Simulation summary

PBE0-D3(BJ)/SMD//B3LYP-D4 run on H₃PO₄-assisted hydrolysis of the Si–N bond in the silicon nitride cluster model SiF₃-N(SiH₃)₂ in aqueous solution, 3 further explicit waters, etchant at 1 mol/L, associative path (remark: this method missed its lab check; the change with temperature is unreliable; a lower path may exist; ωB97M-V's Si-N barriers are far below those from measured etch rates) finished: per-bond log10 TST rate (rate in s⁻¹) for 1 M etchant at T = 80 °C = 5.3, per-bond log10 TST rate (rate in s⁻¹) for 1 M etchant at T = 160 °C = 4.8
r²SCAN-D4/SMD//B3LYP-D4 run on hydrolysis of the Ge-H bond of GeH₂(SiH₃)-H (SiGe cluster model) in water, 3 further explicit waters, in pure water, direct path with no adduct (remark: this method missed its lab check; the change with temperature is unreliable; ωB97M-V's barriers for Ge and SiGe are far above those from measured etch rates) finished: log10(k_Eyring/s⁻¹) per bond at 80 °C in pure water = -13.3, log10(k_Eyring/s⁻¹) per bond at 160 °C in pure water = -10.0
ωB97M-V/C-PCM//B3LYP-D4 run on Si-Si bond oxidation by H₂O₂ in water (silicon cluster model SiH(OH)₂-SiH₃), 3 further explicit waters, etchant at 1 mol/L, multistep oxidation (remark: this method missed its lab check; the change with temperature is unreliable) finished: per-bond log10 TST rate (rate in s⁻¹) for 1 M etchant at T = 80 °C = -2.7
r²SCAN-D4/SMD//B3LYP-D4 run on aqueous cleavage of the Ge-Ge bond of Ge(GeH3)(OH)2-GeH3 (a cluster model of germanium) by two HF, 3 further explicit waters, etchant at 1 mol/L, its parts already together, associative path (remark: this method missed its lab check; the change with temperature is unreliable; a lower path may exist; ωB97M-V's barriers for Ge and SiGe are far above those from measured etch rates) finished: log10(k_Eyring/s⁻¹) per bond at 80 °C with 1 mol/L pre-associated etchant = -8.7
DLPNO-CCSD(T)/CBS//B3LYP-D4 plus ωB97M-V/SMD solvation run on the aqueous oxidation of the Ge-Ge bond of GeH2(GeH3)-GeH3 (a cluster model of germanium) by H2O2, 3 further explicit waters, etchant at 1 mol/L, one-step oxidation (remark: this method missed its lab check; the change with temperature is unreliable; B3LYP-D4 and ωB97M-V disagree, so the saddle may be misplaced; ωB97M-V's barriers for Ge and SiGe are far above those from measured etch rates) finished: per-bond log10 TST rate (rate in s⁻¹) for 1 M etchant at T = 80 °C = -12.2
LC-ωPBE-D3(BJ)/SMD//B3LYP-D4 run on the aqueous cleavage of the Ge-O bond of Ge(GeH3)3-OH (a cluster model of germanium) by H3PO4, 3 further explicit waters, etchant at 1 mol/L, associative path (remark: this method missed its lab check; the change with temperature is unreliable; rough, as its top isn't a saddle) finished: per-bond log10 TST rate (rate in s⁻¹) for 1 M etchant at T = 80 °C = 4.2, per-bond log10 TST rate (rate in s⁻¹) for 1 M etchant at T = 160 °C = 4.0
DLPNO-CCSD(T)/CBS//B3LYP-D4 plus ωB97M-V/SMD solvation run on the aqueous cleavage of the Ga-As bond of Ga(OH)2(H2O)-AsH2 (a cluster model of GaAs) by HCl, 3 further explicit waters, etchant at 1 mol/L, its parts already together, direct path with no adduct (remark: this method missed its lab check; the change with temperature is unreliable; a lower path may exist; the metal has fewer neighbors than in many solids, so may react far more easily than its film; the metal may hold too few waters; ωB97M-V's barriers on metals are below measured ones) finished: log10(k_Eyring/s⁻¹) per bond at 80 °C with 1 mol/L pre-associated etchant = -0.3
r²SCAN-D4/SMD//B3LYP-D4 run on reaction of SiF₃-OPO(OH)₂ (phosphosilicate glass model cluster) with OH⁻ in water to break the Si–O bond, 3 further explicit waters, etchant at 1 mol/L, associative path (remark: this method missed its lab check; the change with temperature is unreliable) finished: per-bond log10 TST rate (rate in s⁻¹) for 1 M etchant at T = 80 °C = 9.3
PBE0-D3(BJ)/SMD//B3LYP-D4 run on aqueous Si–Si bond cleavage in SiH(SiH₃)₂-SiH₃ (a cluster model of silicon) by H2O with the assistance of H₃PO₄, 3 further explicit waters, etchant at 1 mol/L, associative path (remark: this method missed its lab check; the change with temperature is unreliable) finished: per-bond log10 TST rate (rate in s⁻¹) for 1 M etchant at T = 80 °C = -12.7, per-bond log10 TST rate (rate in s⁻¹) for 1 M etchant at T = 160 °C = -9.8
ωB97M-V/C-PCM//B3LYP-D4 run on the aqueous oxidation of the Si-Si bond of Si(OH)3-SiH3 (a cluster model of silicon) by H2O2, 4 further explicit waters, etchant at 1 mol/L, multistep oxidation (remark: this method missed its lab check; the change with temperature is unreliable) finished: per-bond log10 TST rate (rate in s⁻¹) for 1 M etchant at T = 80 °C = -3.4
LC-ωPBE-D3(BJ)/SMD//B3LYP-D4 run on the aqueous cleavage of the Si-N bond of Si(NHSiH3)3-NH2 (a cluster model of silicon nitride) by water, 3 further explicit waters, in pure water, associative path (remark: this method missed its lab check; the change with temperature is unreliable; ωB97M-V's Si-N barriers are far below those from measured etch rates) finished: log10(k_Eyring/s⁻¹) per bond at 80 °C in pure water = -1.3, log10(k_Eyring/s⁻¹) per bond at 160 °C in pure water = -0.4
r²SCAN-D4/SMD//B3LYP-D4 run on Ta–O bond scission in TaO(OH)₂-OTaO(OH)₂, a molecular model of Ta₂O₅, via acidic hydrolysis with H₃O⁺ in water, 3 further explicit waters, etchant at 1 mol/L, hydrolysis (remark: this method missed its lab check; the change with temperature is unreliable; the metal has fewer neighbors than in many solids, so may react far more easily than its film; the metal may hold too few waters; ωB97M-V's barriers on metals are below measured ones; forms with a further bridge, which can be much lower, were left out) finished: per-bond log10 TST rate (rate in s⁻¹) for 1 M etchant at T = 80 °C = 1.6, per-bond log10 TST rate (rate in s⁻¹) for 1 M etchant at T = 160 °C = 3.6
PBE0-D3(BJ)/SMD//B3LYP-D4 run on cleavage of the Si–C bond in Si(CH₃)₃-CH₃, a molecular model of low-k organosilicate glass, by aqueous HF, 3 further explicit waters, etchant at 1 mol/L, direct path with no adduct (remark: this method missed its lab check; the change with temperature is unreliable) finished: per-bond log10 TST rate (rate in s⁻¹) for 1 M etchant at T = 80 °C = -12.0
r²SCAN-D4/SMD//B3LYP-D4 run on Ge-H oxidation step for SiGe in aqueous PAA (peracetic acid) modeled with the GeH₂(SiH₃)-H cluster, 3 further explicit waters, etchant at 1 mol/L, one-step oxidation (remark: this method missed its lab check; the change with temperature is unreliable; B3LYP-D4 and ωB97M-V disagree, so the saddle may be misplaced; ωB97M-V's barriers for Ge and SiGe are far above those from measured etch rates) finished: per-bond log10 TST rate (rate in s⁻¹) for 1 M etchant at T = 80 °C = 1.1
PBE0-D3(BJ)/SMD//B3LYP-D4 run on aqueous cleavage of the Hf-O bond of Hf(OH)3-OY(OH)2(H2O) (a cluster model of doped or mixed HfO2) by HF, 3 further explicit waters, etchant at 1 mol/L, a path on which the metal first binds the new group (remark: this method missed its lab check; the change with temperature is unreliable; the metal has fewer neighbors than in many solids, so may react far more easily than its film; the metal may hold too few waters; ωB97M-V's barriers on metals are below measured ones; forms with a further bridge, which can be much lower, were left out) finished: per-bond log10 TST rate (rate in s⁻¹) for 1 M etchant at T = 80 °C = 4.7
ωB97M-V/C-PCM//B3LYP-D4 run on aqueous cleavage of the Al-O bond of [C2H8AlO8]⁺ (SMILES O=C1[O][Al+:1](<-[OH2])(<-[OH2])(<-[OH2])(<-[OH2:2])[O]C1=O, between its mapped atoms) by water, 3 further explicit waters, in pure water, water exchange (remark: this method missed its lab check; the change with temperature is unreliable; ωB97M-V's barriers on metals are below measured ones) finished: log10(k_Eyring/s⁻¹) per bond at 80 °C in pure water = 7.5, log10(k_Eyring/s⁻¹) per bond at 160 °C in pure water = 8.6